First-principles data

[DFT-r2SCAN] amorphous InGaZnO4 with a low mass density of 5.24 g cm⁻³, O atom (bonded to 2 Ga and 1 Zn; 3.52 Å from the defect) at interstitial H (charge -1; as H on metal; nearest metals In at 1.8 Å, In at 1.9 Å, Zn at 2.6 Å, Ga at 2.8 Å and In at 3.4 Å) (remark: not checked against measurements; a learned potential made the glass; usually not the lowest form at this charge; includes a lasting rearrangement of the glass; without the cell's charged background, about 0.2 eV higher per unit of positive charge; with the core hole its sign may differ): initial-state ΔBE(O 1s) vs. the O mean in the defect-free film = -0.12 eV, initial-state ΔBE(O 1s) vs. the same atom without the defect = -0.05 eV